DFT results

According to HLE17, Cu substituting for Si in orthorhombic SiS2 [Ibam] (1 in 12) has a net spin magnetization integrated over the cell of 0.988 μ_B and a maximum atom-resolved spin moment of 0.145 μ_B. According to r2SCAN+D3(BJ), Al3GaS4F4 [P3m1] has a volume per atom of 19.0 Å3/atom. According to optB88-vdW, the Nb_Ta defect in TaSn3SSe7 [P3m1] (substituted fraction x = 1/4) (remark: doubtful: it includes the strain energy of another functional's geometry) has an energy of substitution of -0.16 eV. At the r2SCAN+D4 level, a (010) slab of ytterbium(II) bromide (YbBr2) [Pnnm] (10.1 Å slab) (remark: 4f levels left out) shows an electron affinity χ of 2.65 eV.